RPBE//r2SCAN+rVV10 run on H-terminated 4H-SiC(0001) (one H per top Si) with 6.1 H per nm² replaced by Br, in-plane supercell area: 0.98 nm2 (remark: on the hexagonally stacked one of this polytype's two terraces; r2SCAN+rVV10 missed its lab check on level shifts) finished: ΔV_vac relative to the unmodified surface, referenced to the bulk-like potential in the slab interior = 0.39 eV